tetragonal Ru3PtNiAl5 (P4mm, No. 99) / PBEsol / lowest optical-branch frequency at the BZ center (negative for an imaginary mode): 70.01 cm⁻¹
triclinic C48H20Cl4 (P-1, No. 2), at 4 GPa / PET-MAD-S 1.6+D3(BJ) (machine-learned potential) / lowest optical-branch frequency at the BZ center (negative for an imaginary mode): 52.91 cm⁻¹
orthorhombic Pb2Al2O5 (Immm, No. 71) / MACE-MPA-0 (machine-learned potential) / lowest optical-branch frequency at the BZ center (negative for an imaginary mode): 28.42 cm⁻¹
CsMg2Cd2As3 (Pmmm) / SevenNet-l3i5 (machine-learned potential) / lowest optical-branch frequency at the BZ center (negative for an imaginary mode): 29.38 cm⁻¹
monoclinic ferrocene (C10H10Fe), at 4 GPa / r²SCAN+D3(BJ) / lowest optical-branch frequency at the BZ center (negative for an imaginary mode): 69.78 cm⁻¹
K2InBr4Cl (I4mm) / PET-OMat-S (machine-learned potential) / lowest optical-branch frequency at the BZ center (negative for an imaginary mode): -28.95 cm⁻¹
Li4IrAuIn2 (P-6m2) / PET-MAD-S 1.6 (machine-learned potential) / lowest optical-branch frequency at the BZ center (negative for an imaginary mode): 29.29 cm⁻¹
tetragonal CaIn2As (P4/mmm, No. 123) / PET-MAD-S 1.6 (machine-learned potential) / lowest optical-branch frequency at the BZ center (negative for an imaginary mode): -99.55 cm⁻¹
rhombohedral SrPbF6 (strontium hexafluoroplumbate(IV)) (R-3, No. 148) / PBEsol / lowest optical-branch frequency at the BZ center (negative for an imaginary mode): 77.34 cm⁻¹
orthorhombic Ti4PtCu3 (Pmm2, No. 25) / PET-OMat-S (machine-learned potential) / lowest optical-branch frequency at the BZ center (negative for an imaginary mode): 85.44 cm⁻¹
La2Te2HF (P-6m2) / PBEsol / lowest optical-branch frequency at the BZ center (negative for an imaginary mode): 82.58 cm⁻¹ / direction-averaged optical dielectric constant: 8.988 / directionally averaged long-wavelength refractive index: 2.998
orthorhombic Zn7Cu (Fmmm, No. 69) / HSE12 / lowest optical-branch frequency at the BZ center (negative for an imaginary mode): 82.55 cm⁻¹